## CCoY (Pmmm)
DFT (r2SCAN) results
net magnetic moment μ: 0.0 μB per atom

## CdGa18P18S (P1)
r2SCANh results
calculated E_gap: 2.3 eV

## Ca2Ge2Li2Se3Sr2Te4 (R-3m)
r2SCAN+rVV10 results
net magnetic moment μ: 0.0 μB per atom

## Ba2HgTaO6 (Fm-3m), (331) surface, another cut
DFT (r2SCAN) results
surface energy per unit area: 0.9 J m⁻²

## AgAuK2S2 (C2/m)
r2SCANh results
calculated E_gap: 3.3 eV

## AlMg2N4Ta (Pc)
r2SCAN, for one domain at 0 K results
absolute value of the piezoelectric charge constant d33 along the c axis: 14.3 pC/N

## Mn3Te (Cmcm), double counting: fixed, bands: r2scan, kelvin: 600
r2SCAN+DMFT at 600 K with a fixed double counting, paramagnetic, with an assumed rate for phonons results
DMFT resistivity at 600 K: 278 uOhm cm
thermopower S (DMFT, PM phase, 600 K): -6 uV/K

## Ba5O15Sn2Te2 (P-3m1), temperature: 300
Boltzmann equation in PET-MAD, on a structure that the potential relaxed and DFT didn't results
average lattice thermal conductivity at room temperature from the Boltzmann transport equation with a machine-learned potential: 2.85 W/m·K
MLIP-BTE lattice thermal conductivity κL in the best-conducting direction at room temperature: 3.38 W/m·K
phonon thermal conductivity κph in the direction where it is lowest, from the Boltzmann equation with an ML potential at room temperature: 1.81 W/m·K
max/min LTC anisotropy at room temperature (MLIP-BTE): 1.87
isotopically pure mean κL at room temperature (MLIP, BTE): 2.90 W/m·K
avg. phonon linewidth/frequency (300 K, BTE, ML potential): 2.44 %

## AlAuIn2Li2Pd2Ti3 (211) surface (I-4m2)
DFT (r2SCAN) results
remark: may be polar
surface energy per unit area: 1.6 J m⁻²

## In2NiRh (Fm-3m)
r2SCAN+rVV10 results
rigidity modulus: 30.7 GPa
Young's modulus (Y): 86.6 GPa

## Pt2Se4Th (I41/a), gap: HSE06
Meep, on r2SCAN+rVV10 with the gap of HSE06 results
mask-induced best-focus difference between two pitches: 5.1 nm
contrast of the reticle's dense line/space pattern: 97.1 %

## NOsW2 (P-6m2)
DFT (r2SCAN) results
ΔHf: -0.3 eV per atom